Formula & Case & Theory & Remark & Segregation energy from a substitutional site in bulk Ru (negative if bound) [eV] \\
\hline
Cl at the symmetric [1-210] tilt grain boundary with (10-12) boundary plane in hcp Ru & Ru substitutional site, 3.4 Å off the boundary plane, 1 solute/0.69 nm² & r²SCAN & this method missed its lab check & -0.15 \\